Calculated properties

Au-Zn compound AuZn5 (P-62m), (10-10)-oriented surface, film thickness 8.2 Å / r²SCAN+SOC (remark: doubtful) / DOS near E_F (about ±0.2 eV): 0.282 states/eV per atom
Sc-Zn compound ScZn2 (P6_3/mmc) / r2SCAN meta-GGA / V/N: 16.5 Å³/atom
Hf-Pt-Au compound Hf2PtAu (P2_1/m), (001)-oriented surface, film thickness 12.6 Å / r2SCAN meta-GGA / vacuum work function: 3.07 eV
I2OTa (C2/m), freestanding sheet, 1 ML / HISS / electron affinity: 3.72 eV
Ba3Au (R-3m) / PET-OMAD-S (machine-learned potential) / modulus of rigidity (Hill average): 4.95 GPa / Young's modulus (Voigt–Reuss–Hill average): 12.52 GPa / elastic stiffness coefficient c11: 19.91 GPa / elastic stiffness coefficient c12: 3.29 GPa / elastic stiffness coefficient c13: 3.93 GPa / elastic stiffness coefficient c33: 17.89 GPa
(311)-oriented L12 Rh3Sc surface, film thickness 4.7 Å / DFT (PBEsol) / vacuum work function: 4.55 eV
CP3Se3Y8 (R-3m) / r2SCAN meta-GGA / DOS near E_F (about ±0.4 eV): 0.457 states/eV per atom
Mg2HfO4 (C2/m), (100) surface, 15.8 Å film / DFT-LDA (remark: doubtful: it includes the strain energy of another functional's geometry) / surface energy: 0.87 J m⁻²
HfO8SiSn2 (Immm) / MACE-MPA-0+D3(BJ) (machine-learned potential) / modulus of rigidity (Hill average): 96.75 GPa / Young's modulus (Voigt–Reuss–Hill average): 250.3 GPa / ν_H: 0.294 / speed of sound (longitudinal, polycrystalline): 6.871 km/s / S-wave velocity of the polycrystalline material: 3.714 km/s / Debye temperature derived from elastic moduli: 550.2 K
Pt-Sn-Bi compound Pt2SnBi (P-6m2) / AM05 / DOS near E_F (about ±0.2 eV): 0.414 states/eV per atom / average v_F: 8.383 10⁵ m/s
nickel copper fluoride NiCuF6 (R-3), (11-20)-oriented surface, film thickness 9.7 Å / r2SCAN meta-GGA (remark: doubtful) / surface energy: 0.77 J m⁻²
F8MgSb2, freestanding sheet / DFT (PBEsol) / electron affinity: 1.62 eV
Yb-Pb compound YbPb (P4/mmm), (101)-oriented surface, film thickness 13.8 Å / r2SCAN meta-GGA (remark: doubtful) / average nearest-neighbor distance ⟨d_NN⟩: 3.334 Å / slab thickness d between the centres of the outermost atoms: 11.27 Å / shortest nearest-neighbor distance: 3.318 Å
ordered BaMg1.5Zn0.5 (R-3m), neutral oxygen interstitial, 24-atom simulation cell / r2SCAN meta-GGA / DOS near E_F (about ±0.4 eV): 0.772 states/eV per atom
PdNiF2 (R-3m), (11-20) surface, 8.6 Å film / BLYP / DOS near E_F (about ±0.2 eV): 0.818 states/eV per atom / near-E_F spin polarization: -69.89 % / largest single-site spin moment (m_max): 1.509 μ_B
Nb-Rh-Ni compound Nb2Rh3Ni3 (Pmmm), neutral rhodium on the nickel site (next to 4 Nb, 4 Ni and 4 Rh), supercell size: 32 atoms, reference: pure elements / DFT (PBEsol) / defect formation energy: -0.26 eV